[r²SCAN+rVV10] C₁₆H₁₂NiO₁₂ (P-1, no. 2): C11 = 54.6 GPa, C12 = 21.4 GPa, C13 = 47.4 GPa, C22 = 32.7 GPa, C23 = 25.4 GPa, C33 = 94.8 GPa
[DFT-r2SCAN] CaIrGaAl (C2/m, no. 12): C11 = 88.1 GPa, C12 = 24.1 GPa, C13 = 30.1 GPa, C22 = 153 GPa, C23 = 70.9 GPa, C33 = 108 GPa
[DFT-r2SCAN] Y₃CuIn₅ (P-62m, no. 189): C11 = 104 GPa, C12 = 60.2 GPa, C13 = 46.2 GPa, C33 = 112 GPa, C44 = 55.0 GPa
[r²SCAN+U] LiCrP₂O₇ (P2₁, no. 4): C11 = 164 GPa, C12 = 46.8 GPa, C13 = 54.5 GPa, C22 = 134 GPa, C23 = 59.2 GPa, C33 = 143 GPa
[DFT-r2SCAN] CaPt4Si2 (P42/mnm): C11 = 236 GPa, C12 = 150 GPa, C13 = 156 GPa, C33 = 257 GPa, C44 = 61.9 GPa, C66 = 77.2 GPa
[DFT-r2SCAN] Ag₂Cr₂O₇ (C2/m, no. 12): C46 = 0.4 GPa
[DFT-r2SCAN] La₆Ru₂Au (C2/m, no. 12): C11 = 50.6 GPa, C12 = 35.4 GPa, C13 = 23.2 GPa, C22 = 60.2 GPa, C23 = 24.0 GPa, C33 = 68.7 GPa
[DFT-r2SCAN] Hf3TaGa2 (Fmm2): C11 = 266 GPa, C12 = 96.8 GPa, C13 = 86.7 GPa, C22 = 250 GPa, C23 = 78.2 GPa, C33 = 252 GPa
[DFT-r2SCAN] Bi4Cu3V2O14 (P-1): C44 = 43.6 GPa, C55 = 32.4 GPa, C66 = 22.0 GPa, C14 = -0.9 GPa, C15 = 14.1 GPa, C16 = 5.9 GPa
[DFT-r2SCAN] Sr₄Ca₈Mg (C2/m, no. 12): C11 = 34.6 GPa, C12 = 5.2 GPa, C13 = 8.6 GPa, C22 = 33.2 GPa, C23 = 11.8 GPa, C33 = 26.4 GPa
[DFT-r2SCAN] CoMn₂RuN₄ (P1, no. 1): C24 = 3.5 GPa, C25 = 14.0 GPa, C26 = -4.4 GPa, C34 = -5.3 GPa, C35 = -4.4 GPa, C36 = 3.4 GPa
[DFT-r2SCAN] TiV₂Ir₉ (P4/mmm, no. 123): C11 = 549 GPa, C12 = 234 GPa, C13 = 233 GPa, C33 = 547 GPa, C44 = 274 GPa, C66 = 278 GPa
[r²SCAN+rVV10] La₃N₂ (R-3m, no. 166) (remark: elastically unstable): C11 = 115 GPa, C12 = 48.2 GPa, C13 = 21.4 GPa, C33 = 99.7 GPa, C44 = -0.3 GPa, C14 = 5.1 GPa
[DFT-r2SCAN] Zr3RhPd2 (Cmmm): C11 = 199 GPa, C12 = 134 GPa, C13 = 155 GPa, C22 = 169 GPa, C23 = 138 GPa, C33 = 159 GPa
[r²SCAN+U] FeRhF6 (R-3): C15 = -5.3 GPa
[DFT-r2SCAN] Zr₃Ga (Pm-3n, no. 223): C11 = 191 GPa, C12 = 61.6 GPa, C44 = 48.0 GPa
[DFT-r2SCAN] RuAs₃O₉ (P-1, no. 2): C44 = 37.6 GPa, C55 = 34.9 GPa, C66 = 13.0 GPa, C14 = -12.7 GPa, C15 = -8.2 GPa, C16 = -2.2 GPa
[DFT-r2SCAN] Ti₃Ag₂ (I4/mmm, no. 139): C11 = 135 GPa, C12 = 113 GPa, C13 = 102 GPa, C33 = 154 GPa, C44 = 61.8 GPa, C66 = 56.7 GPa
[DFT-r2SCAN] NbCoRh (Cmcm): C44 = 137 GPa, C55 = 84.2 GPa, C66 = 86.9 GPa
[DFT-r2SCAN] Nd₂Rh₂In (P4/mbm, no. 127): C11 = 123 GPa, C12 = 78.6 GPa, C13 = 80.8 GPa, C33 = 122 GPa, C44 = 41.5 GPa, C66 = 29.2 GPa
[DFT-r2SCAN] GaHf₅S₈ (C2/m, no. 12): C11 = 100 GPa, C12 = 24.7 GPa, C13 = 35.5 GPa, C22 = 137 GPa, C23 = 45.5 GPa, C33 = 78.4 GPa
[DFT-r2SCAN] Sr₂Au₄Ge₃As (P-4m2, no. 115): C11 = 108 GPa, C12 = 58.0 GPa, C13 = 72.2 GPa, C33 = 114 GPa, C44 = 27.7 GPa, C66 = 21.8 GPa
[DFT-r2SCAN] ordered Sn₀.₅Ge₀.₅O₂ (Cmmm, no. 65): C11 = 477 GPa, C12 = 8.5 GPa, C13 = 211 GPa, C22 = 473 GPa, C23 = 117 GPa, C33 = 478 GPa
[DFT-r2SCAN] Li₃Sc(BO₃)₂ (P2₁/c, no. 14): C46 = 4.1 GPa